DFT results

At the PET-MAD-S 1.6 (machine-learned potential) level, Ga₅NSb₄ (#82) shows a bulk modulus K of 59 GPa. According to rSCAN, Ga₂AsBi (#115) has a calculated band-gap energy of 0.0 eV. At the DFT (LDA) level, ordered PbS₀.₅Se₀.₅ (#15) shows a ΔE relative to the C2/m configuration of 0.020 meV/atom. According to PET-OMat-S (machine-learned potential), Al₃Ga₂P₃As₂ (#160) has a second-order elastic constant C44 of 38.97 GPa, a Poisson's ratio (Hill) of 0.247, a Vickers hardness HV from an empirical formula of 6.679 GPa, a polycrystalline P-wave velocity of 6.124 km/s, a transverse sound velocity vt of the polycrystalline aggregate of 3.551 km/s and a θD from the mean sound velocity of 419.2 K. According to PBE0, AgBiV4O12 (P-1) (at 5 GPa) has a calculated band-gap energy of 2.5 eV. According to DFT (LDA), W₂MoO₉ (#164) (+3.6% biaxial strain in the (0001) plane, other dimensions held) (remark: doubtful: the gap is so narrow that the bands may be crossed or inverted) has a calculated min. direct gap of 0.248 eV. According to DFT (LDA), Ta₂Mo₂S₇Se (#156) (+0.75% biaxial strain in the (0001) plane) has a DOS near EF (about ±0.4 eV) of 0.330 states/eV per atom. At the LAK level, GaBP₂ (#160) (-4.5% biaxial strain in the (0001) plane) shows a volume of 15 Å3/atom. According to WC, an atomically thin sheet of Bi₃Se₄ has a ΔEf of -0.3 eV/atom. At the DFT-PBEsol level, AlLuO₃ (#156) shows a static dielectric constant κ of 12. As measured, AlLuO3 (hexagonal) has a static permittivity of 10 (film, accumulation capacitance). At the DFT-r2SCAN level, Ga₃Al₃N₄As₂ (#25) shows a volume of 14 Å3/atom. At the r2SCANh level, berlinite (AlPO₄) (#152) (at 5 GPa) shows a calculated min. direct gap of 7.747 eV.